Calculated properties

crystal	case	functional	remark	result
N2H4* → NH2NH* + H* on Mo(110) precovered with 10.7 O/nm²	supercell area of 1.12 nm²	RPBE//rev-vdW-DF2	the layer has a lower arrangement that the search missed; the barrier may be too high, as the path starts above the reactants' lowest state	activation energy from the adsorbed reactant 1.19 eV; transition-state destabilisation relative to the clean surface, both energies referenced to the gas (positive = less stable) 0.46 eV
the reaction CH3C(CH3)CH3* → CH3C(CH2)CH3* + H* on Ru(10-15)	-	optB88-vdW//rev-vdW-DF2	the same calculation in rev-vdW-DF2 missed its lab check	activation energy from the adsorbed reactant 0.11 eV
the reaction CNH* → CN* + H* on Al-terminated Al3Ta(110)	-	optB88-vdW//rev-vdW-DF2	the same calculation in rev-vdW-DF2 missed its lab check	activation energy from the adsorbed reactant 1.03 eV
reaction Rh(acac)(cod)* → Rh(CH3C(O)CHC(CH2)O)(cod)* + H* on Rh(111) precovered with 10.2 H per nm²	1.57 nm² cell, acac: acetylacetonate, cod: 1,5-cyclooctadiene	RPBE//rev-vdW-DF2	the reactant is unbound in this method, so this means little	activation energy from the adsorbed reactant 0.68 eV
CHCH2CH2C* → CCH2CH2C* + H* on Ir(111)	-	optB88-vdW//rev-vdW-DF2	the same calculation in rev-vdW-DF2 missed its lab check; the saddle has no imaginary mode on a rigid slab	activation energy from the adsorbed reactant 0.09 eV